Simulation summary

crystal  space group  system  theory  remark  result  lab value
Hf4SeS3Te4  -  sheet, -2% biaxial strain in its plane  PBEsol  doubtful  work function φ 4.86 eV  -
tetragonal ordered Hf0.25Zr0.5Ti0.25O2  I-4, tetragonal  [001] axis strained uniaxially by +1%  revTPSS  -  hole effective mass m_h* harmonically averaged over directions 1.567 m0  -
YLuCl6  -  two-dimensional crystal, +0.75% equibiaxial in-plane strain  r2SCAN  without LO-TO splitting  ω_max(Γ) 292 cm-1  -
monoclinic CdPbO2  P2_1/m, monoclinic  using the CdSnO2 cell parameters  HSE06@PBE  -  calculated direct band gap 2.079 eV  -
HfTaS2Te2  -  two-dimensional crystal, -0.5% equibiaxial in-plane strain  r2SCAN  -  average distance from each atom to its closest neighbor 2.597 Å; thickness excluding van der Waals radii 3.794 Å; minimum first-shell distance around Te 2.814 Å; maximum first-shell Te–neighbour separation r_max 2.862 Å  -
orthorhombic Ga2AlAs3  Imm2, orthorhombic  +2% equibiaxial strain in (001)  revPBE  -  calculated energy band gap 0.78 eV  -
tetragonal nickel tantalate  P4_2/mnm, tetragonal  ferromagnetic order  r2SCAN0  -  calculated energy band gap 5.42 eV  -
orthorhombic tantala  Cmmm, orthorhombic  -1% equibiaxial strain in (010)  LDA  -  hole effective mass m_h* harmonically averaged over directions 2.041 m0; energy difference ΔE with respect to the unstrained lattice 5.014 meV/atom; avg. in-plane stress (+ = tension) -5.635 GPa  -
orthorhombic RuAsP  Pmn2_1, orthorhombic  [001] axis strained uniaxially by -2.25%  PBEsol  -  min. optical phonon freq. at Γ (imag. as negative) 133.5 cm-1  -
monoclinic HfSi2GeO8  Cm, monoclinic  -  PBE  -  heat of formation -2.41 eV per atom  -
rhombohedral ordered AlTe0.5Se0.5  R3m, rhombohedral  -  PBE+D3(BJ)  -  hole effective mass m_h* harmonically averaged over directions 0.331 m0; shear modulus (VRH average) 16.94 GPa; Young's modulus E in the Hill approximation 42.31 GPa; elastic stiffness constant C11 80.79 GPa; elastic stiffness constant C12 20.93 GPa  -
1T-HfS2  P-3m1  -1% uniaxial strain along [1-100]  r2SCAN+D3(BJ)-ATM  -  min. optical phonon freq. at Γ (imag. as negative) 156.3 cm-1; average ε_∞ 7.468; n_avg (long-wavelength limit, mean over directions) 2.733  unstrained HfS2 (CdI2 type, P-3m1): electronic permittivity 5.3 (in the basal plane, 298 K, infrared reflectance); unstrained HfS2 (P-3m1): refractive index 2.49